DFT results

formula & symmetry & system & functional & average DOS within approximately ±0.2 eV of the Fermi level [states/eV per atom] \\
\hline
Ta3Mo4 & I4/mmm & (001) surface, 11.2 Å film & r2SCAN & 1.530 \\